DFT results

## CsCl-type MnPd, silver incorporated on the palladium sublattice, 1 out of 16
HSE06 hybrid DFT results
electronic density of states near the Fermi level (within about 0.4 eV): 0.368 states/eV per atom
total spin magnetic moment of the cell: 0.000 μB

## Ge1 Si4 Sn3 (No. 215), gallium incorporated on the silicon sublattice, Ga doping level: 6.25%
GGA-PBEsol results
electronic density of states near the Fermi level (within about 0.4 eV): 0.166 states/eV per atom

## Ag1 Au7 Ga2 Sb2 (No. 139), neutral carbon interstitial, cell size N_atoms = 24
r2SCAN+SOC results
electronic density of states near the Fermi level (within about 0.4 eV): 0.358 states/eV per atom

## Ga1 Ge2 In1 Te6 (No. 149)
rVV10 results
electronic density of states near the Fermi level (within about 0.4 eV): 0.363 states/eV per atom
polycrystalline shear modulus in the Voigt-Reuss-Hill approximation: 12.73 GPa
Hill Young's modulus EH: 33.09 GPa
highest Γ-point phonon frequency of the simulation cell: 255.5 cm-1
mixing energy relative to InGeTe₃ and GaGeTe₃ in the P-31m structure: 1.306 meV atom⁻¹
Poisson's ratio from the Hill-averaged bulk and shear moduli: 0.299

## Ga3 Hf3 Sb3 Zr7 (No. 189), neutral antisite zirconium on the hafnium sublattice, cell size N_atoms = 32
r2SCAN meta-GGA results
electronic density of states near the Fermi level (within about 0.4 eV): 0.550 states/eV per atom

## As3 Ba2 Pd4 Zn1 (No. 115), neutral antisite arsenic on the palladium sublattice (site 1 of 3), cell size N_atoms = 30
r2SCAN meta-GGA results
electronic density of states near the Fermi level (within about 0.4 eV): 0.434 states/eV per atom

## Cu5 In1 (No. 189), cadmium incorporated on the indium sublattice, 1 out of 6
GGA-PBEsol results
electronic density of states near the Fermi level (within about 0.4 eV): 0.268 states/eV per atom

## Ge2 Ti1 (No. 62)
rVV10 results
electronic density of states near the Fermi level (within about 0.4 eV): 0.372 states/eV per atom

## Rh1 Ti3 Zn2 (No. 99), neutral titanium vacancy defect (next to 9 Ti and 5 Zn), cell size N_atoms = 24
r2SCAN meta-GGA results
electronic density of states near the Fermi level (within about 0.4 eV): 0.844 states/eV per atom

## P1 Sb1 Zr2 (No. 194)
r2SCAN-L results
electronic density of states near the Fermi level (within about 0.4 eV): 0.322 states/eV per atom

## NbPtCu4 (F-43m)
r2SCAN+rVV10 results
remark: doubtful: the average over energy may be far from the value at the Fermi level itself, and can even change the other way
electronic density of states near the Fermi level (within about 0.4 eV): 0.464 states/eV per atom

## Pd13 Sn2 (No. 2), neutral antisite palladium on the tin sublattice, cell size N_atoms = 30
r2SCAN+D3(BJ)-ATM results
electronic density of states near the Fermi level (within about 0.4 eV): 1.177 states/eV per atom

## Nb3 S4 (No. 176), phosphorus incorporated on the sulfur sublattice (6-fold site), 1 out of 16
HSE06 hybrid DFT results
electronic density of states near the Fermi level (within about 0.4 eV): 0.273 states/eV per atom

## Fe1 Ge3 V4 (No. 15), osmium incorporated on the iron sublattice, 1 out of 4
r2SCAN meta-GGA results
remark: doubtful
electronic density of states near the Fermi level (within about 0.4 eV): 0.719 states/eV per atom
largest local spin magnetic moment μ_spin: 2.657 μB

## Pd1 Ta1 (No. 129), scandium incorporated on the tantalum sublattice, 1 out of 16
MS1 results
electronic density of states near the Fermi level (within about 0.4 eV): 0.477 states/eV per atom

## Ca2 Ir1 Pd3 Sn4 (No. 115), bismuth incorporated on the tin sublattice (site 1 of 3), 1 out of 16
HSE06 hybrid DFT results
electronic density of states near the Fermi level (within about 0.4 eV): 0.381 states/eV per atom

## Si7 Ti10 (No. 162), arsenic incorporated on the silicon sublattice (12-fold site), 1 out of 14
r2SCAN meta-GGA results
electronic density of states near the Fermi level (within about 0.4 eV): 0.645 states/eV per atom

## Hf2 Te3 (No. 148)
r2SCAN meta-GGA results
electronic density of states near the Fermi level (within about 0.4 eV): 0.447 states/eV per atom

## Ge3 Sc1 (No. 63), neutral scandium vacancy defect, cell size N_atoms = 32
r2SCAN+SOC results
electronic density of states near the Fermi level (within about 0.4 eV): 0.374 states/eV per atom

## Au15 Pt1 (No. 187), neutral gold vacancy defect (site 1 of 5), cell size N_atoms = 32
HSE06 hybrid DFT results
electronic density of states near the Fermi level (within about 0.4 eV): 0.251 states/eV per atom

## Nb1 S3 Te3 W2 (No. 8)
r2SCAN+D3(BJ)-ATM results
electronic density of states near the Fermi level (within about 0.4 eV): 0.323 states/eV per atom

## Al3 Nb1 Pd12 (No. 123), zinc incorporated on the palladium sublattice (site 2 of 5), Zn doping level: 8.33%
GGA-PBEsol results
electronic density of states near the Fermi level (within about 0.4 eV): 0.231 states/eV per atom

## Ag1 Al4 Cu15 (No. 123)
AM05 results
electronic density of states near the Fermi level (within about 0.4 eV): 0.311 states/eV per atom

## Fe8Co (I4/mmm)
r2SCAN meta-GGA results
electronic density of states near the Fermi level (within about 0.4 eV): 0.612 states/eV per atom
spin polarization near the Fermi level: -55.86 %
largest local spin magnetic moment μ_spin: 2.833 μB